Computed values

CaMg3Cu2 (P6/mmm)
functional: r2SCAN meta-GGA
absorptive part of the interband relative permittivity at 0.5 eV: 135
absorptive part of the interband relative permittivity at 0.75 eV: 53
absorptive part of the interband relative permittivity at 1 eV: 26
absorptive part of the interband relative permittivity at 1.25 eV: 15
absorptive part of the interband relative permittivity at 1.5 eV: 9.3
absorptive part of the interband relative permittivity at 2 eV: 7.6

Ca5Bi (Cmmm)
functional: r2SCAN meta-GGA
average Bader volume per Ca atom: 28.0 Å3
average Bader volume per Bi atom: 64.2 Å3

tetragonal CrRhGeO$_6$ (P4$_2$nm)
functional: r2SCAN+U
Ge 4p electron count per atom (filled states): 0.9
DOS-weighted average of E − E$_F$ over occupied Ge 4p states: -5.89 eV
O 2p electron count per atom (filled states): 4.9
DOS-weighted average of E − E$_F$ over occupied O 2p states: -3.99 eV

La5Pb3S (P63/mcm)
functional: r2SCAN meta-GGA
elastic constant C$_{11}$: 112 GPa
elastic constant C$_{12}$: 35.1 GPa
elastic constant C$_{13}$: 35.6 GPa
elastic constant C$_{33}$: 71.9 GPa
elastic constant C$_{44}$: 29.9 GPa